DFT results

Task: estimate the r2SCAN+U result for monoclinic TlMnVF₆ (C2).
Answer: electron density of states mass 12 m_e, effective density of conduction states at 300 K 1e+21 per cm³, distance to the next conduction band of its spin 1.70 eV, distance to the conduction bottom of the other spin 1.30 eV, hole mass 15 m_e and hole density of states mass 8.5 m_e

Task: estimate the r2SCAN+rVV10 result for monoclinic Rb₃Y₂ScS₆ (C2/m).
Answer: electron density of states mass 1.5 m_e, effective density of conduction states at 300 K 4.4e+19 per cm³, distance to the next conduction band 0.39 eV, hole mass 0.88 m_e, hole density of states mass 1.7 m_e and effective density of valence states at 300 K 5.7e+19 per cm³

Q: What does r2SCAN+rVV10 give for orthorhombic B₂Cl₄ (Pbca)?
A: The electron density of states mass is 1.8 m_e, the effective density of conduction states at 300 K is 6.2e+19 per cm³, the distance to the next conduction band is 0.00 eV, the hole mass is 4.5 m_e, the hole density of states mass is 3.9 m_e and the effective density of valence states at 300 K is 1.9e+20 per cm³.

Task: estimate the r2SCAN result for monoclinic Ag₂SiS₃ (Cc).
Answer: electron density of states mass 0.24 m_e, effective density of conduction states at 300 K 2.9e+18 per cm³, distance to the next conduction band 1.07 eV, hole mass 2.3 m_e, hole density of states mass 5.5 m_e and effective density of valence states at 300 K 3.2e+20 per cm³

Task: estimate the r2SCAN result for monoclinic BaYF₅ (C2/c).
Answer: electron density of states mass 0.64 m_e, effective density of conduction states at 300 K 1.3e+19 per cm³, distance to the next conduction band 1.38 eV, hole mass 1.3 m_e, hole density of states mass 14 m_e and effective density of valence states at 300 K 1.3e+21 per cm³

Q: What does r2SCAN+rVV10 give for rhombohedral NaAg₂AsCl₆ (R3)?
A: The electron density of states mass is 3.0 m_e, the effective density of conduction states at 300 K is 1.3e+20 per cm³, the distance to the next conduction band is 0.13 eV, the hole mass is 6.7 m_e, the hole density of states mass is 14 m_e and the effective density of valence states at 300 K is 1.3e+21 per cm³.

Task: estimate the r2SCAN result for tetragonal Nb₂Co₂AlBi (I4̄2d).
Answer: electron density of states mass 1.2 m_e, effective density of conduction states at 300 K 3.3e+19 per cm³, distance to the next conduction band 0.00 eV, hole mass 0.98 m_e, hole density of states mass 1.7 m_e and effective density of valence states at 300 K 5.4e+19 per cm³

Q: What does r2SCAN give for monoclinic K₂Li₂PbO₄ (C2/m)?
A: The electron density of states mass is 0.50 m_e, the effective density of conduction states at 300 K is 8.9e+18 per cm³, the distance to the next conduction band is 3.88 eV, the hole mass is 4.3 m_e, the hole density of states mass is 8.6 m_e and the effective density of valence states at 300 K is 6.4e+20 per cm³.

Q: What does r2SCAN+U give for orthorhombic MgNiPt₂O₆ (Cmmm)?
A: The electron density of states mass is 4.1 m_e, the effective density of conduction states at 300 K is 2.1e+20 per cm³, the distance to the next conduction band is 0.06 eV, the hole mass is 2.5 m_e, the hole density of states mass is 8.2 m_e and the effective density of valence states at 300 K is 5.9e+20 per cm³.

Task: estimate the r2SCAN result for Li2HfZrO2N2 (P4/mmm).
Answer: electron density of states mass 0.27 m_e, effective density of conduction states at 300 K 3.6e+18 per cm³, distance to the next conduction band 1.88 eV, hole mass 0.33 m_e, hole density of states mass 0.93 m_e and effective density of valence states at 300 K 2.2e+19 per cm³

Q: What does r2SCAN give for HfZr3O8 (I-42m)?
A: The electron density of states mass is 1.0 m_e, the effective density of conduction states at 300 K is 2.6e+19 per cm³, the distance to the next conduction band is 0.31 eV, the hole mass is 1.9 m_e, the hole density of states mass is 8.7 m_e and the effective density of valence states at 300 K is 6.5e+20 per cm³.

Q: What does r2SCAN give for trigonal SrMg₂P₂ (P3̄m1)?
A: The electron density of states mass is 1.4 m_e, the effective density of conduction states at 300 K is 4.1e+19 per cm³, the distance to the next conduction band is 1.52 eV, the hole mass is 0.71 m_e, the hole density of states mass is 1.8 m_e and the effective density of valence states at 300 K is 5.9e+19 per cm³.